Simulation summary

formula  space group  system  method  perpendicular strain ε$_{⊥}$ along the (110) normal [%]
Al$_{2}$BAs$_{3}$  I$\bar{4}$m2  -0.5% biaxial strain in the (110) plane  DFT (PBEsol)  0.487
B$_{2}$NP  I$\bar{4}$2d  +1% biaxial strain in the (110) plane  DFT (PBEsol)  -0.273